Computed values

Calculations on Ho2Ni2In (space group Cmmm) with DFT-r2SCAN yield a Ho 5d PDOS at E_F (states/eV/Ho atom) of 0.46, a Ni 3d PDOS at E_F (states/eV/Ni atom) of 0.38, an In 5s PDOS at E_F (states/eV/In atom) of 0.038 and an In 5p PDOS at E_F (states/eV/In atom) of 0.42. Calculations on Li4Fe3Cr3Sn2O16 (space group P1) with r2SCAN+U yield a distance between the nearest lithium and oxygen atoms of 1.79 angstrom, a distance between the nearest chromium and oxygen atoms of 1.86 angstrom, a distance between the nearest iron and oxygen atoms of 1.97 angstrom and a distance between the nearest tin and oxygen atoms of 2.03 angstrom. With DFT-r2SCAN, we obtain for Mg2Rh5B4 (space group Fmmm) a ħω_p (intraband, unscreened) of 3.62 eV, a lowest bare plasma energy over all polarisations of 2.93 eV, a ħω of the lowest plasmon of 17.49 eV, a −ε′/ε″ (633 nm) of 0.00, a solar absorptance of an opaque sample of 48 % and a visible light transmittance of a 10 nm film of 30 %. Calculations on Sc5Co2Cu (space group I4/mcm) with DFT-r2SCAN yield a mean Bader effective charge Q_B of Sc of 1.30 e, a mean Bader effective charge Q_B of Co of -2.24 e and a mean Bader effective charge Q_B of Cu of -1.95 e. With DFT-r2SCAN, we obtain for LaRh6SiSb3 (space group P-6m2) a La 5d PDOS at E_F (states/eV/La atom) of 0.40, a La 4f PDOS at E_F (states/eV/La atom) of 0.073, a Rh 4d PDOS at E_F (states/eV/Rh atom) of 0.70, a Si 3p PDOS at E_F (states/eV/Si atom) of 0.23, a Sb 5s PDOS at E_F (states/eV/Sb atom) of 0.040 and a Sb 5p PDOS at E_F (states/eV/Sb atom) of 0.32. Calculations on Mn2RuPt9 (space group P4/mmm) with DFT-r2SCAN yield a density of states at the Fermi energy of 0.67 per eV per atom. Calculations on Cs3Pu4Cl12 (space group Im-3) with r2SCAN+U yield a magnitude of the Pu spin magnetic moment with spin-orbit coupling of 5.16 μ_B and a total spin mag. moment incl. SO coupling of 22.45 μB per formula unit. Calculations on CaBr2·4H2O (space group P-1) with r2SCAN+rVV10 yield an energy separation ΔE to the next valence band of 0.01 eV. Calculations on aluminium tantalate (space group P21/c) with r2SCAN shifted to the HSE06 gap yield a 589 nm refractive index for polarization 25° off the c-axis of 2.03, a n (E ∥ b, λ = 589 nm) of 2.06 and a principal refractive index at 589 nm (49° from a) of 2.20. With DFT-r2SCAN, we obtain for ErPdZn (space group P-62m) a formation energy from the elements of -0.80 eV atom⁻¹. With DFT-r2SCAN, we obtain for Ti6SiAs2 (space group P-62m) a maximum ρλ over the transport axes of 46.9 ×10⁻¹⁶ Ω m². Calculations on barium monogermanide (space group Cmcm) with DFT-r2SCAN yield an electric field gradient (EFG) V_zz at barium nuclei of 3.11 ×10²¹ V/m², a quadrupole asymmetry parameter for barium of 0.10, a modulus of the barium nuclear quadrupole coupling e²Qq/h of 17.7 MHz, a highest ν_NQR(Ba) of 8.87 MHz, an electric field gradient (EFG) V_zz at germanium nuclei of -12.1 ×10²¹ V/m² and a quadrupole asymmetry parameter for germanium of 0.77.